Computed values

## Si (Fd$\bar{3}$m), ordered alloy formed by replacing 1 out of every 16 Si atoms with Be, charge-neutral Si$_{15}$Be cell with F$\bar{4}$3m symmetry, sheared on the (111) plane in the [11$\bar{2}$] direction, remaining stresses relaxed to zero
RPBE results
remark: not checked against measurements; earlier instabilities weren't tested
ideal shear strength (ISS) taken as the first peak in true stress: 7.21 GPa
γ$_{eng}$ at τ$_{peak}$: 33.8 %
ideal shear strength change (τ$_{alloy}$ − τ$_{host}$)/τ$_{host}$: -7.6 %

## AlN (P63mc), ordered alloy with Mn on 1 of 8 Al sites, wurtzite structure, neutral Al7MnN8 cell of symmetry P3m1, in shear on (10-10) along [-12-10], other stresses relaxed
RPBE results
remark: not checked against measurements; earlier instabilities weren't tested
ideal shear strength (ISS) taken as the first peak in true stress: 13.8 GPa
γ$_{eng}$ at τ$_{peak}$: 21 %
ideal shear strength change (τ$_{alloy}$ − τ$_{host}$)/τ$_{host}$: -23.0 %

## GaN (P63mc), wurtzite structure, in shear on (10-11) along [-12-10], other stresses relaxed
RPBE results
remark: the same calculation in r2SCAN missed its lab check
ideal shear strength (ISS) taken as the first peak in true stress: 21.3 GPa

## InP (F$\bar{4}$3m), sheared along [1$\bar{1}$0] on (111), cell otherwise free to relax
r2SCAN results
remark: this method missed its lab check
ideal shear strength (ISS) taken as the first peak in true stress: 5.41 GPa
normalized ideal shear strength τ$_{max}$/G: 0.201

## C (Fd-3m), in shear on (001) along [100], other stresses relaxed
PBEsol results
remark: the same calculation in r2SCAN missed its lab check; in r2SCAN an instability sets in before the peak
ideal shear strength (ISS) taken as the first peak in true stress: 136.7 GPa

## Ru (P6$_3$/mmc), sheared along [11$\bar{2}$$\bar{3}$] on (11$\bar{2}$2), cell otherwise free to relax
RPBE results
remark: the same calculation in r2SCAN missed its lab check
ideal shear strength (ISS) taken as the first peak in true stress: 21.3 GPa

## MgO (Fm$\bar{3}$m), sheared along [$\bar{1}$$\bar{1}$2] on (111), cell otherwise free to relax
RPBE results
remark: the same calculation in r2SCAN missed its lab check; in r2SCAN an instability sets in before the peak
ideal shear strength (ISS) taken as the first peak in true stress: 12.3 GPa

## GaAs (F-43m), in shear on (001) along [100], other stresses relaxed
PBEsol results
remark: the same calculation in r2SCAN missed its lab check
ideal shear strength (ISS) taken as the first peak in true stress: 10.1 GPa